Simulation summary

the gas-phase ligand exchange BH2Br + SiH4 → BH3 + SiH3Br by ωB97X-D3(BJ) => d(B-Br) for the reacting bond of reactant 1 1.89 Å, Mayer bond order of the first reactant's reacting boron–bromine bond 1.34, Hirshfeld charge q_B in reactant 1 0.15 e, length of the silicon–hydrogen bond that reacts in the second reactant 1.48 Å, Mayer bond order (MBO) of the reactive Si–H bond in the second reactant 0.96, Si Hirshfeld charge (reactant 2) 0.29 e